DFT results

Ge4InKSe10 [I-4] by r2SCAN+rVV10 => atomic volume 35.8 Å3/atom